SiSeS (C2/m, No. 12) was studied in r2SCAN and r2SCAN+rVV10, where its highest polar LO phonon frequency equals 584 cm⁻¹.

Li₂PtO₃ (C2/m, No. 12) was studied in r2SCAN, where its highest polar LO phonon frequency equals 667 cm⁻¹.

Within r2SCAN and r2SCAN+rVV10, SrAs2O4 (C2) is found to have a highest polar LO phonon frequency of 825 cm⁻¹.

Within r2SCAN, Ba₃Sr₂Si₂N₆ (C2/c, No. 15) is found to have a highest polar LO phonon frequency of 853 cm⁻¹.